Computed values

AlBP2 (P-4m2), -1% uniaxial strain along [110]
functional: PBEsol+D3
computed minimum vertical band gap: 0.697 eV

L-Mg2NF
functional: M05
computed minimum vertical band gap: 4.737 eV

ordered Cd0.8Mg0.2Te (No. 160)
functional: HSE06
computed minimum vertical band gap: 1.754 eV

RbCsAg3AuP2 (Cm)
functional: HISS+SOC
computed minimum vertical band gap: 1.668 eV